zinc-blende GaAs (space group F-43m); GFN1-xTB (tight binding); energy relative to the NiAs type structure -254.6 meV/atom